Computed values

At the r²SCAN+rVV10 level, an O vacancy near the interface of amorphous Al2O3 on bixbyite In2O3(001) (0.0 Å into the amorphous Al2O3 from interface 2, total charge 0, reaction: the O vacancy + H2 → 2 H on its cations) (remark: one path at one site in one model; not checked against measurements) shows an initial-state energy, EIS, with the lone neutral site and H2 in the gas phase as the energy zero of 1.03 eV, an apparent activation energy relative to the separated neutral site and gas-phase H2 of 1.33 eV and a formation energy of the final state from the neutral site and gas-phase H2 of 0.66 eV.
At the DFT (r2SCAN) level, interstitial H next to interstitial O in α-quartz SiO2 (space group P3221) (net spin 1 μB at charge 0 and 0 μB at charge -1, in a metastable form at charge -1) (remark: such values missed their lab check) shows an emission FWHM at 0 K for electron capture in charge state 0 of 0.79 eV and a full width at half maximum of the emission band at 0 K for hole capture at charge -1 of 0.56 eV.
At the rev-vdW-DF2 level, the reaction SiH* → H* + Si* on Ni/Si-terminated NiSi(010) (axes b < a < c) shows a transition-state Si–H bond length for the bond being broken of 1.96 Å, a transition-state imaginary-mode wavenumber with immobile slab atoms, sign dropped of 67 cm-1, a net Bader charge of the adsorbate at the transition state of -0.27 e and a zero-point energy contribution to the forward activation barrier of -0.03 eV.
According to r²SCAN+rVV10, the reaction MoCp2H2 → MoH2(C5H5)* + C5H5* (MoCp2H2 = bis(cyclopentadienyl)dihydridomolybdenum) at a full inhibitor layer of butanethiol (bound by BuSH → C4H9S* + ½ H2; 5.6 per nm²) on clean (100)-oriented TiN surface (1.78 nm² surface unit cell) (remark: not checked against measurements; from a constrained structure, not a true saddle; the inhibitors move aside, over an unknown barrier; the reference layer relaxed to a lower form) has a transition-state level, with the zero of energy at the separated reactants of 7.60 eV, a reaction barrier from the adsorbed state of 7.99 eV and an inhibitor-induced shift in transition-state energy (inhibited minus uninhibited surface, each at its best site) of 9.68 eV.
According to ωB97M(2)//PBE0-D3(BJ), the gas-phase reaction MoCl4 → MoCl3 + Cl has a bond dissociation enthalpy (BDE) at 298 K of 331.5 kJ/mol.
At the ωB97X-D3(BJ) level, the gas-phase abstraction Ru(EtCp)(dmpd) + CH3 → Ru(cyclo[C(CHCH3)CHCHCHCH])(dmpd) + CH4 (dmpd: 2,4-dimethylpentadienyl) shows an activation entropy ΔS‡ at 298 K and 1 bar for the doublet pathway from isolated reactants of -143.0 J/(mol K) and a zero-point energy correction to the activation enthalpy from separated reactants (doublet pathway) of -3.2 kJ/mol.
According to rev-vdW-DF2, P2 adsorbed on δ-Ni2Si(100) (b < a < c setting) with Ni termination has a shortest interfacial P–Ni bond, adsorbate P to surface Ni of 2.19 Å, a shortest interfacial P–Si bond, adsorbate P to surface Si of 2.45 Å and a d(P–P) in the adsorbate of 2.28 Å.
According to rev-vdW-DF2, the reaction Mo((CH3)3CN)2Cl2(g) + CH3CH(CH3)OH(g) → Mo(s) + 2 CH3C(CH2)CH3(g) + CH3C(CH3)O(g) + H2(g) + N2(g) + 2 HCl(g) (remark: this method missed its lab check, putting depositions too far uphill) has a ΔEel for the reaction of 3.67 eV, a reaction Gibbs energy at 200 °C with all gaseous species at partial pressures of 1 bar of -0.53 eV, a reaction Gibbs energy at 300 °C with all gaseous species at partial pressures of 1 bar of -1.27 eV and a reaction Gibbs energy at 400 °C with all gaseous species at partial pressures of 1 bar of -2.01 eV.
At the DFT (LDA) level, B-doped wurtzite Al0.67Sc0.33N with B on 16.7% of cation sites ((0001)-oriented film at 0% biaxial strain, single Al24Sc16B8N48 special quasirandom structure, lowest unconstrained polarization-switching path found for 48 formula units) (remark: not checked against measurements) shows a polarization switching barrier of 58.3 meV per formula unit.
At the DFT (r2SCAN) level, an O atom (bonded to 1 In, 1 Ga and 1 Zn; 2.84 Å from the defect) at interstitial H (charge -1; as H on metal; nearest metals Zn at 1.7 Å, Zn at 1.9 Å, In at 2.2 Å, Ga at 2.7 Å and Ga at 3.1 Å) in amorphous phase of InGaZnO4 (3 K/ps quench) (remark: not checked against measurements; a learned potential made the glass; usually not the lowest form at this charge; includes a lasting rearrangement of the glass; without the cell's charged background, about 0.2 eV higher per unit of positive charge; with the core hole its sign may differ) shows an O 1s binding energy shift without final-state effects, relative to the O average in the defect-free film of -0.13 eV and a ΔEB(O 1s, initial state) with respect to the same site in the defect-free cell of 0.01 eV.
According to HSE06 (relaxed in HSE06), F-doped amorphous In-Ga-O (one F_O, In:Ga = 2:1) (for EF at the conduction band minimum and ½F2 and ½O2 reservoirs, at the oxygen site formerly bound to gallium at 1.85 and 1.87 Å and indium at 2.30 Å) (remark: a learned potential made the glass; not checked against measurements; one site in one model; may include the glass's own relaxation; the glass itself moved as HSE06 relaxed it) has a formation energy in charge state +1 of -0.98 eV and a formation energy in charge state -1 of 1.46 eV.
At the CCSD(T)//PBE0-D3(BJ) level, the gas-phase reaction AlMe2(OMe) → AlHMe2 + HCHO (remark: not checked against measurements; the saddle lies below the separated products) shows a one-step activation enthalpy at 298 K of 191.3 kJ/mol.
According to optB86b-vdW, a 4-layer MoSe2 slab in the AbA CaC AbA BaB configuration (bottom-up stacking notation, uppercase anions) (remark: not checked against measurements) has an interlayer distance between the facing atomic planes of layers 1 and 2 from the bottom of 3.168 Å, an interlayer distance between the facing atomic planes of layers 2 and 3 from the bottom of 3.169 Å and an interlayer distance between the facing atomic planes of layers 3 and 4 from the bottom of 3.172 Å.
According to r²SCAN+rVV10, the etch step ClF3(g) → Cl (on 3 Ir) + 3 F (each on 1 Ir) (ClF3 breaking its Cl-F bond) on clean (111) surface of iridium (surface unit cell of 1.02 nm²) has a zero-point vibrational energy correction to the reaction energy, separated reactants to product of -0.01 eV.
At the RPBE//rev-vdW-DF2 level, the reaction Rh(EtCp)* + H* → Rh* + EtCpH* on Rh(211) (EtCpH: 1-ethylcyclopentadiene) (remark: the saddle is only one stage's, and another may be higher; DFT didn't follow the whole path; the saddle is mainly another motion than the bond's breaking) shows an energy barrier measured from the isolated adsorbed reactants of 1.12 eV.
At the r²SCAN + harmonic transition-state theory level, the As_2O≡Ga• defect near the interface of Al2O3 on cation-ended In0.5Ga0.5As(001) (0.5 Å into the In0.5Ga0.5As from interface 2, the lower cation-terminated (001) face of In0.5Ga0.5As against Al2O3, total charge 0, reaction: Ga• + HCl → Ga-Cl + H) (remark: one path at one site in one model; the dangling bond's spin starts on another atom; the released atom ends up bonded, not free; the products have a lower arrangement; only H's modes are counted; no tunnelling; not checked against measurements) shows a kH/kD for the reverse reaction at 125 °C of 2.9 and a kH/kD for the reverse reaction at 400 °C of 2.0.
At the non-spin-polarized r²SCAN+rVV10//rev-vdW-DF2 level, the reaction Si3H8* + F* → SiH3SiH2SiH2* + HF* on CsCl-type RuSi(110) (remark: the same calculation in rev-vdW-DF2 missed its lab check; these minima needn't be the lowest) shows a forward energy barrier measured from the nearest reactant-side minimum along the reaction path of 1.655 eV and a reverse reaction barrier, Eb,rev, from the minimum reached by downhill relaxation from the TS to the product side of 0.401 eV.
According to DFT (r2SCAN), the Al-H pair (Al on Cu's site and interstitial H) in copper (space group Fm-3m, No. 225) (108 atoms in the defect-free supercell) has an Al–H distance in the lowest-energy configuration found of 4.00 Å.
According to r²SCAN+rVV10//rev-vdW-DF2, an adlayer of atomic Si on Ru(10-15) (1.35 nm² cell) (remark: at best metastable in rev-vdW-DF2) has an E_form per adsorbate (mean, 23.6 nm⁻², reference states SiH4(g), H2(g)) of -0.61 eV.
At the DD-PBE0 on HSE06 geometries level, a vacancy of Ge next to a vacancy of Si in zinc-blende SiGe (space group F-43m) (an ordered alloy, charge -2, spin 1, about Cs symmetry, nucleus: Si with 3 Ge at 2.47 to 2.62 Å and 2 Si at 2.77 to 2.79 Å, 4.33 Å from the atom with the most spin) shows a N↑ − N↓ in the atom's Voronoi cell of 0.030 electrons.
At the DFT (r2SCAN) level, a Zn atom (bonded to 4 O; 2.65 Å from the defect) at interstitial H (charge -1; as H on metal; nearest metals Zn at 1.7 Å, Zn at 1.7 Å, Zn at 2.7 Å, In at 2.9 Å and Zn at 3.0 Å) in amorphous InGaZnO_x (In/Ga/Zn molar ratio 1/1/2) (remark: such values missed their lab check; a learned potential made the glass; usually not the lowest form at this charge) shows a ⁶⁷Zn C_Q of 24.4 MHz and an asymmetry ηQ of the quadrupole coupling tensor of 0.75.
According to hybrid DFT (HSE06), an O vacancy in a stack of amorphous Al2O3 between TaN(001) electrodes (3.9 Å from the electrode's outer plane at interface 1, in the amorphous Al2O3, at a site bonded to 4 Al, 8.0×10¹³ per cm²) (remark: one site in one model; includes another atom's leaving its site; includes a wider rearrangement of the stack; only its sign was checked against measurements) has an electron barrier shift (positive for an increase in effective work function) of -0.05 eV.
According to DFT (r2SCAN), lanthanum- and aluminum-doped Pca2_1 HfO2 with the two dopants on 6.25% and 6.25% of the cation sites respectively and 3.12% of the O sites vacant for charge compensation (cell relaxed to zero stress, single Hf28La2Al2O62 SQS, lowest-energy polarization inversion path found with no imposed uniformity, 32 f.u.) (remark: not checked against measurements; the polar phase is strongly distorted; the path passes a structure below both polar states) has a polarization switching barrier of 9.9 meV per formula unit.
At the binary-encounter-Bethe (BEB) theory on Hartree-Fock orbitals with an ωB97M-V threshold level, gaseous Si(iBu)F3 (name: trifluoro(isobutyl)silane) (remark: not checked against measurements) shows a total electron-impact ionization cross section Q_ion(100 eV) of 14.6 Å², a total electron-impact ionization cross section Q_ion(200 eV) of 12.3 Å², a total electron-impact ionization cross section Q_ion(500 eV) of 7.60 Å² and a total electron-impact ionization cross section Q_ion(1000 eV) of 4.71 Å².
At the DLPNO-CCSD(T)/CBS//B3LYP-D4 plus ωB97M-V/SMD solvation level, the aqueous reaction Si(NH2)(OH)2-OSiH3 + H2O (Si-O bond cleavage, silicon oxynitride cluster model) (model with 3 extra explicit waters, reacting associatively in pure water) (remark: this method missed its lab check; the change with temperature is unreliable; probably overstates the barrier, as another protonated group would leave first) shows a log10 of the per-bond transition state theory rate in s⁻¹ at 80 °C in pure H2O of 1.4 and a log10 of the per-bond transition state theory rate in s⁻¹ at 160 °C in pure H2O of 1.9.
At the RPBE//rev-vdW-DF2 level, SiH2F2/W(110) (remark: the same calculation in rev-vdW-DF2 missed its lab check on binding energies) shows a harmonic Gibbs free energy of adsorption at 10 Pa and 200 °C of -0.47 eV, a harmonic Gibbs free energy of adsorption at 10 Pa and 300 °C of -0.22 eV and a harmonic Gibbs free energy of adsorption at 10 Pa and 400 °C of 0.03 eV.
At the r²SCAN+rVV10 level, an unsupported (001) thin film of brookite-phase TiO2 with 6 cation layers (top and bottom surfaces each with 5 HF added per 50 Å², Miller indices of the 9.2 × 5.4 × 5.1 Å cell) (remark: not checked against measurements; some molecules are loosely bound and turn easily; sensitive to the arrangement of H) shows an absolute difference in E_vac between the top and bottom surfaces of 0.00 eV and an ionisation energy minus that of the adsorbate-free film (taken from the bulk valence band edge, mean of both sides) of 0.23 eV.
At the DFT (r2SCAN) level, an extra Co atom in organosilicate glass (SiCOH) with one methyl group to each Si (charge +1, mean over cells' lowest sites) (remark: the glass is a bond-switching model) shows a Co Bader charge of 0.81 e and a net spin moment of 2 Bohr magnetons.
According to rev-vdW-DF2, SiMe4 adsorbed on bare CoSi2(111), ending in a Si-Co-Si trilayer (coverage 0.91 per nm², intact) (remark: not checked against measurements) has a ΔE_ads (negative means binding) of -0.37 eV.
At the scalar-relativistic ωB97M-V level, a free pair of neutral vanadium and lead atoms (most stable electronic state found, E = 0 for the dissociated atoms) (remark: not checked against measurements) shows an E_int at R = 0.3 Å of 10482.4 eV, an E_int at R = 0.35 Å of 6993.1 eV, an E_int at R = 0.4 Å of 4778.8 eV, an E_int at R = 0.45 Å of 3379.7 eV, an E_int at R = 0.5 Å of 2461.5 eV and an E_int at R = 0.6 Å of 1363.6 eV.
According to DFT (LDA), In-doped wurtzite AlN with In on 8.33% of cation sites ((0001) film, equibiaxial strain +2%, one SQS realization (Al44In4N48), single polarization domain) (remark: not checked against measurements) has a piezoelectric coefficient e33 of 1.95 C/m2, a piezoelectric coefficient e31 of -0.55 C/m2, a piezoelectric coefficient e15 of -0.25 C/m2 and an e31,f of -1.24 C/m2.
At the harmonic transition-state theory on optB88-vdW//rev-vdW-DF2 level, the reaction SiHCl2* → SiHCl* + Cl* on Si-terminated NbSi2(10-12) (remark: the same calculation in rev-vdW-DF2 missed its lab check on barriers) shows a 200 °C forward rate constant, log10(k/s⁻¹) of 10.1, a 300 °C forward rate constant, log10(k/s⁻¹) of 10.5, a 400 °C forward rate constant, log10(k/s⁻¹) of 10.8 and a log10 of the reverse rate constant in s⁻¹ at 300 °C, per site at unit coverages of 5.9.